Computed values

Compound & Symmetry & System & Functional & Remark & Result & experiment \\
\hline
SmSeO$_3$Cl(010) surface & No. 62 & 3.6 Å thin film & GGA-PBEsol & - & magnetization M 0.83 μ_B/atom & - \\
W2MoS4Te2 & Cm & - & rev-vdW-DF2 & - & atomic volume 20.4 Å^3/atom & - \\
SrFeO$_2$Cl & No. 12 & - & r2SCAN+rVV10 & not the ground state & magnetization M 1.00 μ_B/atom & - \\
Cd$_4$ZnTe$_5$ & No. 119 & neutral Cd vacancy (site 2 of 2), 30 atoms/cell & PBEsol+D3(BJ) & doubtful: the moment doesn't fit the electron count, so bands are partly filled on this k-mesh & theoretical widest DOS gap near the Fermi level E$_F$ 0.701 eV; theoretical energy separation between the highest filled and lowest empty states 0.000 eV & Cd0.8Zn0.2Te (alloy, F-43m): optical gap = 1.57 eV (300 K, transmission cut-on energy, optical transmission) \\
BaRhCu2 & R-3m & (11-20) surface, 4.3 Å film & HSE & doubtful: it includes the strain energy of another functional's geometry & surface energy σ 0.96 J/m² & - \\
LaPdAuAg(11-20) surface & No. 160 & 4.6 Å thin film & r²SCAN & - & DOS near E$_F$ (about ±0.2 eV) 0.425 states/eV per atom & - \\
Cd$_3$ZnS$_4$ & No. 9 & - & HSE & - & theoretical widest DOS gap near the Fermi level E$_F$ 2.276 eV; theoretical energy separation between the highest filled and lowest empty states 2.276 eV & - \\
Ga$_3$AlAs$_2$Sb$_2$ & No. 5 & neutral As vacancy (next to 2 Al and 2 Ga), 48 atoms/cell & r²SCAN & - & mean outward displacement of first-shell atoms from the defect site -0.342 Å; maximum host-atom displacement Δr$_{max}$ 0.574 Å & - \\